{"compound": "orthorhombic CuGaCl4", "space_group": "Cmmm", "system": "under 4 GPa pressure", "method": "GGA-PBEsol", "d_max from Cu to its first coordination shell [Å]": 2.351, "ΔV/V [%]": -8.476}
{"compound": "Ag2CuSn", "space_group": "Pmm2", "system": "+0.5% uniaxial strain along [001]", "method": "r²SCAN", "d_max from Cu to its first coordination shell [Å]": 2.998, "average lateral strain [%]": -0.195}
{"compound": "Rh2NiCu", "space_group": "Cm", "system": "+0.75% uniaxial strain along [100]", "method": "DFT-LDA", "d_max from Cu to its first coordination shell [Å]": 2.620, "average lateral strain [%]": -0.294}
{"compound": "monoclinic CuSbS2O8", "space_group": "Pm", "system": "-0.8% (001) biaxial strain", "method": "GGA-PBEsol", "d_max from Cu to its first coordination shell [Å]": 2.002, "out-of-plane strain ε_⊥ for the (001) orientation [%]": 0.323}
{"compound": "trigonal CuAgInSn", "space_group": "P3m1", "system": "+1% (10-10) biaxial strain", "method": "GGA-PBEsol", "remark": "doubtful", "d_max from Cu to its first coordination shell [Å]": 2.696}
{"compound": "orthorhombic CuCrTiS4", "space_group": "Imma", "system": "+1% (100) biaxial strain", "method": "r²SCAN", "d_max from Cu to its first coordination shell [Å]": 2.274}
{"compound": "orthorhombic CoCu", "space_group": "Pmm2", "system": "-0.75% (001) biaxial strain", "method": "GGA-PBEsol", "d_max from Cu to its first coordination shell [Å]": 2.579, "out-of-plane strain ε_⊥ for the (001) orientation [%]": 0.665}
{"compound": "Ag3Cu2NiSn2", "space_group": "Pm", "system": "-1.5% biaxial strain in the (001) plane", "method": "GGA-PBE", "d_max from Cu to its first coordination shell [Å]": 3.119, "out-of-plane strain ε_⊥ for the (001) orientation [%]": 2.178}
{"compound": "monoclinic Ni2AgCu3", "space_group": "Pm", "system": "+1.2% (001) biaxial strain", "method": "GGA-PBEsol", "d_max from Cu to its first coordination shell [Å]": 2.678, "out-of-plane strain ε_⊥ for the (001) orientation [%]": -0.916}
{"compound": "AgCuAl2", "space_group": "P2/m", "system": "-2.4% biaxial strain in the (001) plane", "method": "GGA-PBE", "d_max from Cu to its first coordination shell [Å]": 2.900, "out-of-plane strain ε_⊥ for the (001) orientation [%]": 3.965}
{"compound": "orthorhombic Co4Ni3Cu", "space_group": "Pmmm", "system": "under 6 GPa pressure", "method": "DFT-LDA", "d_max from Cu to its first coordination shell [Å]": 2.437, "ΔV/V [%]": -2.272}
{"compound": "orthorhombic CaMgCuO3", "space_group": "Imm2", "system": "under 12 GPa pressure", "method": "GGA-PBEsol", "d_max from Cu to its first coordination shell [Å]": 1.927, "ΔV/V [%]": -7.823}